Simulation summary

| formula | space group | system | method | remark | result | measured |
|---|---|---|---|---|---|---|
| cubic Pd2LiAs | Fm-3m, no. 225 | - | PW91+SOC | - | calculated band-gap energy 0.0 eV | - |
| Sr3ZrTi2O9 | P-3m1 | - | LDA | - | length of lattice vector a 5.567 Å; length of lattice vector c 6.840 Å; ρ 5.372 g/cm3; mean NN distance 2.100 Å; smallest first-neighbour distance of strontium 2.741 Å; maximum first-shell Sr–neighbour separation r_max 2.861 Å | - |
| CdSnS2 | - | sheet | r2SCAN | doubtful | valence band maximum below the vacuum level 6.0 eV | - |
| monoclinic Si6C5Ge | Cm, no. 8 | (001) in-plane biaxial strain of -0.5% | PET-OMAD-S (machine-learned potential) | - | average volume per atom 12 Å^3/atom | - |
| rhombohedral Al2PBr | R3m, no. 160 | - | PBE+D3(BJ) | - | elastic stiffness coefficient c13 11.05 GPa; elastic stiffness coefficient c33 33.58 GPa; elastic stiffness coefficient c44 6.13 GPa; Poisson's ratio (Voigt–Reuss–Hill average) 0.300 | - |
| monoclinic InSc2YN4 | P2/m, no. 10 | - | RPBE | - | hole effective mass mh* harmonically averaged over directions 0.421 m_e | - |
| TaWMo2P4 | Pmm2 | - | MS2 | - | electronic density of states near the Fermi level (within about 0.2 eV) 0.369 states/eV per atom | - |
| Sn2GeN4 | P21/m | - | r2SCAN | - | length of lattice vector a 8.539 Å; lattice parameter b 3.309 Å; length of lattice vector c 8.608 Å; ρ 5.723 g/cm3; mean NN distance 1.920 Å; ∠(a, c) of the conventional cell 119.1 ° | - |
| rhombohedral ordered AlSb0.5P0.5 | R3m, no. 160 | Pm ordering, 50% unlike pairs | MACE-MPA-0 (machine-learned potential) | - | average volume per atom 25 Å^3/atom | - |
| cubic RhNb3 | Pm-3n, no. 223 | (001) in-plane biaxial strain of +0.8% | WC | - | calculated band-gap energy 0.0 eV | unstrained RhNb3 (A15, Pm-3n): band gap 0 eV (a metal, no gap) |
| orthorhombic ordered Ge0.5Si0.5O2 | Cmmm, no. 65 | uniaxially strained by +1.6% along [100] | rigid-ion Morse (force field) | - | energy relative to the unstrained structure 2.326 meV atom⁻¹; uniaxial stress (tension positive) 5.155 GPa | - |
| trigonal Al3B5N8 | P3m1, no. 156 | - | vdW-DF | - | electronic density of states near the Fermi level (within about 0.4 eV) 0.175 states/eV per atom | - |